First-principles data

LuNaTe2 (R-3m) was studied in PBEsol (remark: without LO-TO splitting), where its highest phonon wavenumber at q = 0 (without LO–TO splitting) equals 159 cm⁻¹.